At the MACE-MPA-0 (machine-learned potential) level, La$_{4}$Cd$_{2}$Zn$_{2}$SbP$_{3}$O$_{4}$ (space group Fmm2, orthorhombic) shows a transverse speed of sound in a polycrystal of 2.265 km/s and an elastic Debye temperature of 278.1 K.

According to HISS, the ordered Cd$_{0.6}$Zn$_{0.4}$Se$_{0.4}$Te$_{0.6}$ (100) surface (space group Imm2, orthorhombic) (8.7 Å thin film) (remark: doubtful: it includes the strain energy of another functional's geometry) has a surface energy of 0.26 J/m2.